Calculated properties

Task: estimate the GGA-PBEsol result for NbRuZn₂ (#123).
Answer: DOS within ~0.2 eV of EF 0.677 states/eV per atom, average Fermi velocity 4.938 10⁵ m/s, C11 224.0 GPa, C12 229.9 GPa, C13 126.7 GPa and C33 238.1 GPa

Experiment gives Sc2O3 (cubic, Ia-3) a band gap of 6.0 eV.
Q: What does r2SCAN+D3(BJ)+SOC give for scandia (#60)?
A: The theoretical direct band gap is 4.207 eV.

Task: estimate the PET-OMat-S (machine-learned potential) result for RuNi₂Cu (#187).
Answer: bulk modulus K 193 GPa

Task: estimate the r2SCAN+rVV10 result for CsTlO₂ (#160).
Answer: theoretical band gap 1.38 eV

Task: estimate the HSE06 hybrid DFT result for YTiP₂ (#166).
Answer: cell volume per atom 18.4 Å3/atom

Q: What does MACE-MPA-0 (machine-learned potential) give for Fe7Al2 (P-3m1) (+2.4% biaxial strain in the (0001) plane)?
A: The lowest optical-branch frequency at the BZ center (negative for an imaginary mode) is 114.4 cm⁻¹.

Task: estimate the HSE06 hybrid DFT result for LiScTe₂ (#164).
Answer: theoretical band gap 1.20 eV

Q: What does DFT-LDA give for HfRu₂As₂ (#139) (remark: without LO-TO splitting)?
A: The highest optical phonon frequency at Γ is 356 cm⁻¹.

Q: What does r2SCAN+D4 give for Mg2HgZn2Te5 (R3m)?
A: The electron effective mass is 0.11 m₀.

Task: estimate the HISS result for In₅GaS₈ (#82) (at 4 GPa).
Answer: theoretical band gap 0.00 eV

Task: estimate the BEEF-vdW result for InBrI₂ (#8).
Answer: E_f -0.82 eV/atom

Task: estimate the GGA-PBEsol result for LiFeI₄ (#82).
Answer: bulk modulus K 7 GPa